barium cadmium titanium selenide BaCdTiSe₄ (space group No. 125), in the BaZnTiSe₄ lattice by DFT-r2SCAN -> lowest optical phonon at the zone centre (negative if imaginary) 14.61 cm⁻¹, mean electronic relative permittivity 5.669, long-wavelength refractive index (mean over directions) 2.381, birefringence (extraordinary less ordinary index) -0.004